* tetragonal MnLiCsTe2 [I-4m2, tetragonal], neutral vacant Mn site (Va_Mn), 45-atom cell, chemical potentials of the pure elements: AM05 (remark: not the ground state; doubtful: it includes the strain energy of another functional's geometry) formation energy 0.58 eV
* (100) tetragonal InPt2Np2 surface [P4/mbm, tetragonal], 7.6 Å thick layer: vdW-DF2 (remark: not the ground state) magnetic moment 1.59 μB/atom
* hexagonal Ga3AuPd2Mg3 [P-62m, hexagonal]: DFT-PBEsol (remark: doubtful) density of states within about 0.4 eV of the Fermi level 0.309 states/eV per atom
* RhPd [P3m1], (11-20) surface, 6.8 Å film: optB88-vdW work function 5.00 eV